Crystal, Symmetry, System, Method, Result
Sn4Sc3Ca2, No. 14, -, r²SCAN, slope of ln(magnetic moment) vs. ln(volume) 0.42; bulk modulus (K) 59.7 GPa
NpLi3S4, No. 13, -, r²SCAN, incompressibility 41 GPa
MnEuOSe, No. 36, -, r²SCAN, convex hull distance ΔE_hull 16 meV atom⁻¹; E_coh 4.80 eV/atom; theoretical density 5.99 g/cc
AgVZr2, No. 123, -, r²SCAN, ⟨q_Bader⟩(Zr) 0.84 e; ⟨q_Bader⟩(V) -0.54 e; ⟨q_Bader⟩(Ag) -1.15 e
Ru19Nd5P12, No. 189, -, r²SCAN, Nd 5d electron count per atom (filled states) 2.3; occupied Nd 5d band centre relative to EF -2.79 eV; Ru 4d electron count per atom (filled states) 7.4; occupied Ru 4d band centre relative to EF -2.56 eV; P 3p electron count per atom (filled states) 3.3; occupied P 3p band centre relative to EF -4.96 eV
NaPb2AlF8, P-1, -, r²SCAN, dNN(Al–F) 1.79 Å; dNN(Na–F) 2.19 Å; dNN(Pb–F) 2.35 Å
Sr4Ag2Au5, P2/m, -, r²SCAN, ⟨q_Bader⟩(Sr) 1.43 e; ⟨q_Bader⟩(Ag) -0.54 e; ⟨q_Bader⟩(Au) -0.92 e
VZr6As2, No. 189, -, r²SCAN, net spin moment 0.00 Bohr magnetons per atom
ZnAu5Ca, No. 119, -, r²SCAN, orbital-resolved DOS at EF for Ca 3d (eV⁻¹ per Ca atom) 0.33; orbital-resolved DOS at EF for Au 5d (eV⁻¹ per Au atom) 0.079; orbital-resolved DOS at EF for Zn 3d (eV⁻¹ per Zn atom) 0.006
Al2PtHf, No. 63, -, r²SCAN, formation energy per atom -0.92 eV/atom
C8H7Cl2N3S, No. 2, -, r²SCAN+rVV10 shifted to the HSE06 gap, refractive index n (λ → ∞) 1.95; ε∞ 3.79; index of refraction n for 589 nm light 2.08; long-wavelength Δn 0.758; birefringence (λ = 589 nm) 1.011; direct absorption onset at α = 1 μm⁻¹ 3.28 eV
Pd4Mg3Ca2, No. 64, -, r²SCAN, interband part of Im ε(ω) at a photon energy of 3 eV 7.0; interband part of Im ε(ω) at a photon energy of 5 eV 3.7
TlCdLa, No. 194, -, r²SCAN, calculated SOC-corrected band gap 0.00 eV
MnBa2KCl8, No. 2, -, r²SCAN+U+rVV10, cell volume per atom 27.8 Å^3/atom
SnPd4Ca2Si3, No. 115, recoil-free γ-ray resonance absorption by tin-119, r²SCAN, Sn IS vs. CaSnO3 or SnO2 1.71 mm/s; quadrupole splitting ΔEQ of Sn 1.37 mm/s; Vzz at the Sn nucleus -16.5 ×10²¹ V/m²; quadrupole asymmetry parameter for tin 0.00
YSe2Cl2, C2/m, -, r²SCAN+rVV10, effective mass of holes at an angle of 2° to [10−1] 1.9 mₑ; effective mass of holes in the [101] direction 3.5 mₑ; effective hole mass parallel to b 12 mₑ
CeBaCs2O4, No. 10, -, r²SCAN, Cs 5p electron count per atom (filled states) 5.9; normalized first moment of the occupied Cs 5p projected density of states about the VBM -8.21 eV; Ba 5p electron count per atom (filled states) 5.9; normalized first moment of the occupied Ba 5p projected density of states about the VBM -10.60 eV; Ce 5d electron count per atom (filled states) 1.5; normalized first moment of the occupied Ce 5d projected density of states about the VBM -1.69 eV
Ba2Ag2Ga3, C2/m, -, r²SCAN, elastic tensor component C11 67.0 GPa; elastic tensor component C12 30.8 GPa; elastic tensor component C13 21.3 GPa; elastic tensor component C22 79.2 GPa; elastic tensor component C23 14.8 GPa; elastic tensor component C33 62.0 GPa
Sn2V, No. 140, -, r²SCAN, Vzz at the V nucleus -2.62 ×10²¹ V/m²; quadrupole asymmetry parameter for vanadium 0.00; magnitude of the V quadrupole coupling constant 3.30 MHz; highest V NQR frequency 0.706 MHz; Vzz at the Sn nucleus -18.9 ×10²¹ V/m²; quadrupole asymmetry parameter for tin 0.20
Y2Zn2Ga, Cmmm, -, r²SCAN, spectral position of the reflectivity minimum 570 nm; reflectance at the dip 43 %
Ga3AsSe3, Cm, -, r²SCAN + SOC, magnitude of the valence-band spin splitting 1 meV; spin-orbit-induced spin splitting in the conduction band 0.00 meV; spin-splitting coefficient αCB 0.24 eV Å
Ru3Mn3V2, No. 160, -, r²SCAN, (ρλ)_max (worst transport axis) 19.2 ×10⁻¹⁶ Ω m²; current spin polarization 14 %
K3Rh(C2O4)2Cl2·4H2O, No. 12, -, r²SCAN shifted to the HSE06 gap, direct absorption onset at α = 1 μm⁻¹ 4.81 eV; calculated onset energy in excess of the band gap Eg 0.89 eV; direct absorption onset at α = 10 μm⁻¹ 4.87 eV; direct-transition absorption coefficient α(589 nm) 0.00 per μm; ideal solar cell efficiency for a 0.5 μm thick absorber with direct absorption only 0.0 %
Pt3Fe2V3, No. 71, -, r²SCAN, spectral position of the reflectivity minimum 660 nm; reflectance at the dip 55 %
CoFeMn2, No. 216, -, r²SCAN, C_abs/V of a small sphere in water (400–700 nm) 10 μm²/μm³; C_abs/V of a small sphere in water (700–1350 nm) 6.4 μm²/μm³
Ag2Pd7Y3, No. 166, -, r²SCAN, (ρλ)_max (worst transport axis) 26.0 ×10⁻¹⁶ Ω m²
Ga2P3O9F3, No. 176, -, r²SCAN, Ga 4s electron count per atom (filled states) 0.5; normalized first moment of the occupied Ga 4s projected density of states about the VBM -7.18 eV; Ga 4p electron count per atom (filled states) 0.8; normalized first moment of the occupied Ga 4p projected density of states about the VBM -4.96 eV; P 3p electron count per atom (filled states) 1.0; normalized first moment of the occupied P 3p projected density of states about the VBM -4.87 eV
Ga5Rh2La5, No. 12, -, r²SCAN, formation energy per atom -0.70 eV/atom
SnMgAgSe4, No. 74, -, r²SCAN+rVV10, spectral reflectance R(λ) at 450 nm 23 %; spectral reflectance R(λ) at 550 nm 18 %; spectral reflectance R(λ) at 633 nm 19 %; spectral reflectance R(λ) at 650 nm 20 %
Ru2Sr2O7, No. 227, -, r²SCAN, slope of ln(magnetic moment) vs. ln(volume) 0.32; bulk modulus (K) 163 GPa
LiUCl4, I41/a, -, HSE, highest U on-site moment magnitude within atom-centered spheres 2.75 μB
K5LiBi2, P63/mmc, -, r²SCAN+rVV10 shifted to the HSE06 gap, calculated onset energy in excess of the band gap Eg 0.30 eV; direct absorption onset at α = 10 μm⁻¹ 1.88 eV; direct-transition absorption coefficient α(589 nm) 23 per μm; ideal solar cell efficiency for a 0.5 μm thick absorber with direct absorption only 13.0 %